DFT results

Calculations on cubic SiO₂ in Im3̄m, No. 229 with DD-r²SCANH yield a computed widest band gap in the vicinity of the Fermi level of 10.95 eV and a computed HOMO-LUMO gap of 10.95 eV. Measurements on SiO2 (amorphous, fused silica) find a band gap of 9.0 eV (298 K).

With r²SCAN, we obtain for orthorhombic RbKC₂O₂ in Cmcm, No. 63 a conduction-band effective mass of 0.64 m₀.